DFT results

1. diamond cubic Si [Fd-3m], S on Si's site next to interstitial C, charge +1, spin 1/2, about Cs symmetry, nucleus: Si with 1 C at 1.89 Å and 3 Si at 2.35 to 2.43 Å, 1.89 Å from the atom with the most spin: HSE06 hybrid DFT (remark: the isotropic part lacks core polarization) eigenvalue of A(²⁹Si) closest to zero 30.7 MHz, ²⁹Si A-tensor principal component of second-largest magnitude 30.7 MHz, ²⁹Si A-tensor eigenvalue of greatest magnitude 33.5 MHz
2. chlorine-terminated Si(001)-2×1 surface, in-plane strain −3.0% (positive = tensile), reaction Ge (second layer) + Si (top layer) → Ge (top layer) + Si (second layer) (direct exchange between the top two layers; the two bonded atoms swap places directly, with no adatom or vacancy to help), 2.22 nm² supercell: HSE06-D3(BJ)//r2SCAN+rVV10 (remark: not checked against measurements) energy of reaction 0.33 eV
3. 4H-SiC [P63mc], interstitial Fe, 4H polytype, neutral, 2 unpaired electrons: DFT (PBEsol) (remark: from a small supercell, whose images affect the defect strongly; rough, as its distortion may be an artifact of one k-point) Fe self-force constant along the softest principal axis 13.6 eV/Å², intermediate principal value of the onsite force-constant tensor Φii of the iron atom 19.7 eV/Å², on-site force constant of Fe along the stiffest direction 22.5 eV/Å²
4. the reaction SiHCH3* → SiCH3* + H* on Si-terminated C49-TiSi2(021) (axes a < c < b): optB88-vdW//rev-vdW-DF2 (remark: not checked against measurements) ΔrE for separately adsorbed species -0.38 eV
5. rutile TiO₂ with 2 Ti replaced by Nd and 1 oxygen vacancy in a supercell of 12 formula units, most stable of the configurations tested, unstressed P1 structure, axes as in ideal rutile with a ≤ b: DFT (PBEsol) (remark: not checked against measurements; the rutile cell is partly reconstructed; the rutile cell can't hold a distortion that may lower it) lattice constant a 4.547 Å, b lattice parameter 4.653 Å, lattice parameter c 3.153 Å, V per formula unit 33.19 Å³, greatest deviation of any interaxial angle from 90° 4.1 °
6. bare Mo(110) surface, inhibitor layer of trimethylamine (bound by NMe3 → C3H8N* + ½ H2), surface cell area 1.54 nm²: optB88-vdW//r2SCAN+rVV10 (remark: r2SCAN+rVV10 missed its lab check on layers' densities and losses; its electronic state is in doubt) differential reaction energy per molecule between coverages of 0 and 0.7 nm⁻² -1.25 eV, differential reaction energy per molecule between coverages of 0.7 and 1.3 nm⁻² -1.05 eV, differential reaction energy per molecule between coverages of 1.3 and 2 nm⁻² -0.88 eV, differential reaction energy per molecule between coverages of 2 and 2.6 nm⁻² -0.84 eV, differential reaction energy per molecule between coverages of 2.6 and 3.3 nm⁻² -0.55 eV, differential reaction energy per molecule between coverages of 3.3 and 3.9 nm⁻² 0.03 eV
7. (2×2)-O/Ru(0001) (0.25 ML, hcp hollow), N atom (in H3N2; bonded to H and N, and to 2 Ru of the surface) of the adsorbed product of the step N2H4 → NHNH2* + H* (N2H4 dissociates at a bond to H), θ = 0.99 nm⁻²: RPBE ΔSCF on r2SCAN+rVV10 geometries (remark: the product may have lower forms) N 1s BE (vs. EF, one-point calibration to experiment) 399.38 eV
8. isolated system of one neutral potassium atom and one neutral tungsten atom, lowest electronic state found, classical scattering, repulsive part of the potential, K projectile on a stationary W target, lab-frame energy: scalar-relativistic r2SCAN (remark: not checked against measurements) nuclear stopping cross-section Sn(E) at E = 121 eV 151 eV Å², nuclear stopping cross-section Sn(E) at E = 364 eV 278 eV Å², nuclear stopping cross-section Sn(E) at E = 1213 eV 503 eV Å², nuclear stopping cross-section Sn(E) at E = 3638 eV 783 eV Å²